DFT results

Task: estimate the r²SCAN result for interstitial C at the asymmetric 86° grain boundary (8 -9 1 5)/(4 -3 -1 -15) in hcp Ru (site ranked 17 of 84 from the most stable by a learned potential, 0.97 solute atoms per nm²) (remark: not checked against measurements).
Answer: energy change on moving the solute from its most stable site in bulk Ru to this site (negative if bound) -1.18 eV